DFT results

Formula; Symmetry; System; Method; Remark; Result; measured
M'-type lutetium orthotantalate; -; -; DD-RSH-CAM; -; theoretical electronic band gap 6.96 eV; -
MnSi₄; #139; -; PET-OMat-S (machine-learned potential); -; average volume per atom 14.8 Å3/atom; -
Au3Ag2; C2/m; at 4 GPa; MACE-MPA-0 (machine-learned potential); -; average volume per atom 17.4 Å3/atom; -
In₃SbSe₂; #71; P = 0.5 GPa; AM05; -; density of electronic states g(E) within roughly 0.2 eV on either side of the Fermi level 0.298 states/eV per atom; -
Ag2HgGeSe3Te; Cm; -; DFT-LDA; -; lowest Γ-point phonon frequency excluding acoustic modes (imaginary reported as negative) 18.48 cm-1; -
BeZn₃S₄; #215; -; r²SCAN+D3(BJ); -; εs 8.1; -
SrZn4; I4/mmm; -; HSE06 hybrid DFT; -; formation energy per atom -0.12 eV/atom; -
Al₂S₂ClBr; #8; +2.4% isotropic strain within the (010) plane; r²SCAN+D3(BJ); -; average volume per atom 26.1 Å3/atom; -
FePb₂; #136; -; MACE-MPA-0 (machine-learned potential); not the ground state; formation energy per atom 0.40 eV/atom; -
chalcopyrite AgInS2; I-42d; -4.5% biaxial strain in the (001) plane; AM05; -; theoretical min. direct gap 0.398 eV; unstrained AgInS2 (chalcopyrite, I-42d): band gap 1.9 eV
Hf₅FeS₆; #162; -; AM05+SOC; not the ground state; net magnetization 0.30 μB/atom; -
CsKZrF₆; #149; -; PET-MAD-S 1.6 (machine-learned potential); -; lowest Γ-point phonon frequency excluding acoustic modes (imaginary reported as negative) 26.24 cm-1; -
BaNiZn; P-6m2; -; SG4; -; bulk modulus 47 GPa; -
HgZn₄SSe₄; #160; +0.5% isotropic strain within the (101̄0) plane; DFT (PBEsol); -; "strain energy per atom 0.380 meV per atom; average of the two in-plane principal stresses (tension taken as positive) 0.531 GPa"; -
LiCuS; #216; -; r2SCAN meta-GGA; -; average volume per atom 14.1 Å3/atom; -
CdZn₄S₄Se; #160; -; PET-OMAD-S (machine-learned potential); -; "VRH shear modulus G 28.46 GPa; polycrystalline Young's modulus (Hill) 74.98 GPa; C11 105.5 GPa; C12 52.19 GPa; C13 41.53 GPa; C33 135.1 GPa"; -
Al₄NP₃; #38; (001) in-plane biaxial strain of +1.5%, no out-of-plane cell relaxation; HSE06 hybrid DFT; -; theoretical electronic band gap 0.35 eV; -
Ir₅Pt; #65; +1% isotropic strain within the (001) plane; PET-MAD-S 1.6 (machine-learned potential); without LO-TO splitting; highest phonon wavenumber at q = 0 (without LO–TO splitting) 190 cm-1; -
Ta₂VCo₂Cu; #12; -; MACE-MPA-0 (machine-learned potential); -; "VRH shear modulus G 77.89 GPa; polycrystalline Young's modulus (Hill) 205.8 GPa; Poisson's ratio (Hill) 0.321; polycrystalline longitudinal sound velocity 4.944 km s⁻¹; aggregate shear-wave velocity VS 2.537 km s⁻¹; θD from the mean sound velocity 354.5 K"; -
CaNi₃Zn₂; #191; -; DFT (PBEsol); -; bulk modulus 117 GPa; -
CaSn₂Sb; #123; -; MACE-MPA-0 (machine-learned potential); without LO-TO splitting; highest phonon wavenumber at q = 0 (without LO–TO splitting) 150 cm-1; -
SrAg₂S₂; #164; -; DFT-LDA; -; formation energy per atom -0.99 eV/atom; -
Al₃Ga₂PAs₄; #44; -; HSE06 hybrid DFT; -; formation energy per atom -0.57 eV/atom; -
Be₂SnGeP₄; #82; -; DFT (PBEsol); -; lowest Γ-point phonon frequency excluding acoustic modes (imaginary reported as negative) 111.7 cm-1; -
Y₆Al₅InO₁₈; #8; -; HSE06 hybrid DFT; -; theoretical electronic band gap 4.96 eV; -
TaVSn₂; #107; -; HSE06 hybrid DFT; -; "density of electronic states g(E) within roughly 0.2 eV on either side of the Fermi level 0.630 states/eV per atom; average Fermi velocity 3.199 10⁵ m/s"; -
Al5C3N; P63mc; +2% biaxial strain in the (0001) plane; AK13; -; "relative permittivity εr (electronic contribution, averaged over directions) 6.453; long-wavelength refractive index n∞ averaged over polarisation directions 2.540"; -
VRu2Si; P4/mmm; -; PET-OMAD-S (machine-learned potential); -; bulk modulus 266 GPa; -
ZrVSe₃Te; #156; -; SCAN; doubtful: it includes the strain energy of another functional's geometry; formation energy per atom -1.05 eV/atom; -
AgCu₂SbTe₄; #121; +0.75% isotropic strain within the (110) plane; r2SCAN meta-GGA; -; "density of electronic states g(E) within roughly 0.2 eV on either side of the Fermi level 0.181 states/eV per atom; strain energy per atom 0.877 meV per atom; average of the two in-plane principal stresses (tension taken as positive) 0.617 GPa"; -
HfNbTa₂Ge₂; #63; -; GAM; -; density of electronic states g(E) within roughly 0.4 eV on either side of the Fermi level 0.472 states/eV per atom; -
PbCd₂SeTe₂; #8; -; DFT-LDA; -; electron band mass 0.32 m_e; -